crystal, space group, case, theory, result, measured
MoSb2O6, Pc, -, r2SCAN+rVV10, static dielectric constant ε0 50.2, -
Th3Ru, I-42m, -, DFT (r2SCAN), ρ 12.22 g/cm^3; energy relative to competing phases 95 meV per atom; cohesive energy Ec 6.28 eV per atom; electronic DOS g(EF) 1.09 per eV per atom, -
O-form P2O5, -, -, DFT (r2SCAN), ρ 2.66 g/cm^3; energy relative to competing phases 7 meV per atom; cohesive energy Ec 5.11 eV per atom, "density = 2.7 g/cm³ (orthorhombic); P4O10 (amorphous): cohesive energy = 1626.8 kcal/mol (298 K, thermochemical)"
SnIn2MgAs4, I-42m, -, r2SCAN+rVV10, total magnetic moment per atom 0.00 Bohr magnetons per atom, -
SnWO4, Pnna, -, hybrid DFT (HSE06), theoretical band gap 1.93 eV, "band gap = 1.7 eV (α, orthorhombic)"
PtNa2O3, C2/m, temperature: 300, Boltzmann equation in PET-MAD (on a structure that the potential relaxed and DFT didn't), "κ-weighted median phonon MFP (MLIP, BTE, 300 K) 35.7 nm", -
RhCoMgO4, Imma, -, DFT (r2SCAN), total magnetic moment per atom 0.00 Bohr magnetons per atom, -
CrSmSe3, Pnma, -, DFT (r2SCAN), ρ 6.76 g/cm^3; energy relative to competing phases 14 meV per atom, -
ReAgSr2O6, P21/c, -, DFT (r2SCAN), theoretical Eg^dir 1.50 eV, -
IrSbSe, Pca21, -, DFT (r2SCAN), ΔEf -0.55 eV per atom, -
TaCu3Te4, P-43m, "gap: HSE06, wavelength: 1550, thickness: 500", "an independent-particle absorption spectrum (r2SCAN+rVV10, shifted to HSE06's gap)", theoretical energy of the absorption threshold above the fundamental gap 0.55 eV; refractive index at a wavelength of 1550 nm 3.10; optical birefringence at 1550 nm 0.000, -
WBeO4, P2/c, -, DFT (r2SCAN), total magnetic moment per atom 0.00 Bohr magnetons per atom, -